Calculated properties

ScGeSb (#129)
functional: vdW-DF-cx
density of states within about 0.2 eV of the Fermi level: 0.646 states/eV per atom